According to rev-vdW-DF2, Sc_Al in RhAl(110) (Al/Rh-terminated, site depth 2.2 Å) has a Sc height above the topmost atoms of the clean surface of -2.11 Å, a Sc off-centering distance of 0.07 Å, a distance from the scandium atom to its nearest rhodium neighbor of 2.56 Å, a distance from the scandium atom to its nearest aluminum neighbor of 2.99 Å, a Bader effective charge of Sc of 1.42 e and a largest shift in a host atom's position of 0.13 Å.